crystal; symmetry; case; theory; remark; result
Si(100)-(2×1), with one F on each dimer atom; -; "N atom (bonded to 2 C and Hf; N-C 1.45 Å, N-Hf 2.00 Å) of intact adsorbed HfCp(NMe2)3, coverage 0.85 per nm²"; PBEsol ΔSCF on r2SCAN+rVV10 geometries; "its lab check passed, but had no case like this; partly dissociated, with a bond stretched by over 18%; at best metastable, as a reacted form is lower"; core-level N 1s binding energy (from the vacuum level of the adsorbate-free surface, calibrated to one measured line) 404.13 eV
homogeneous gas-phase protolytic reaction between SiH₃N(CH₃)₂ and PH₃ producing CH₃N(CH₃)SiH₂PH₂ and H₂; -; -; PW6B95-D3(BJ)//ωB97X-D3(BJ); -; reaction enthalpy at 298 K -14.1 kJ/mol
NH-decorated O vacancy near the interface of Al₂O₃ on an Si(001) substrate; -; 0.2 Å into the amorphous Al₂O₃ from interface 1, the upper (001) face of silicon against Al₂O₃; HSE; "one site in one model; shallow levels aren't counted"; stable charge across the gap of Si 0.00 e
hydroxylated wurtzite ZnO(0001), with 5.6 bridging OH per nm²; -; Si atom (bonded to 3 H and Si) of intact adsorbed Si2H6, coverage 0.92 per nm²; HSE06 ΔSCF on r2SCAN+rVV10 geometries; "its lab check passed, but had no case like this; the slab has an unscreened polarization field; the slab's own field lowers the top's lines by roughly 0.2 eV against the substrate's; at best metastable, as a reacted form is lower; a bond of the surface opens"; core-level Si 2p3/2 binding energy (from the vacuum level of the adsorbate-free surface, calibrated to one measured line) 103.32 eV
silicon carbodiimide nitride; No. 41; C-site Ni; DD-RSH-CAM; this charge state isn't settled; "distance from the Ni atom to its nearest neighbour, N (charge +2) 1.85 Å; displacement of the Ni atom from the lattice site (charge +2) 1.50 Å; distance from the Ni atom to its nearest neighbour, N (charge +1) 1.81 Å; displacement of the Ni atom from the lattice site (charge +1) 1.38 Å; distance from the Ni atom to its nearest neighbour, N (charge 0) 1.81 Å; displacement of the Ni atom from the lattice site (charge 0) 1.11 Å"
Ti substituting for Co at the Σ3 (112)[1-10] symmetric tilt grain boundary in fluorite CoSi2; -; most stable site, one solute atom per 1.04 nm²; r²SCAN; -; "shortest Ti-Si distance from the solute 2.43 Å; shortest Ti-Co distance from the solute 2.62 Å; Bader charge of the Ti solute 1.28 e; Voronoi volume of the Ti solute 14.5 Å³"
organosilicate glass (SiCOH) with 25% of its bridges as Si-CH₂-Si (Si₃₂C₁₆O₄₈H₃₂ model); -; reaction Si-C + H2S → Si-SH + H-C of one molecule with one Si-C bond, averaged over 3 representative bonds; PBE0-D3(BJ) on r2SCAN+rVV10 geometries; "barely checked against measurements; the glass is a bond-switching model; probably about 0.2 eV too low, to judge by coupled cluster on molecules"; "transition-state energy (relative to the free gas and the empty glass) 2.45 eV; activation barrier (from the molecule's lowest state beside the bond) 3.00 eV"
hydroxylated α-cristobalite SiO₂(101) (single silanols, 4.9 OH/nm²); -; band of the umbrella of CH3 bonded to O (2 modes per cell) at the reacting site after the step O-Hf(OMe)3* + H2O → O-Hf(OH)(OMe)2* + MeOH (earlier: Hf(OMe)4 monomer binds at O-H and loses OMe as MeOH), 1.6 nm² surface cell; r2SCAN+rVV10; "such values missed their lab check in r2SCAN+rVV10; the product may have lower forms"; "harmonic wavenumber of the band's lowest mode 1471 cm-1; harmonic wavenumber of the band's highest mode 1475 cm-1"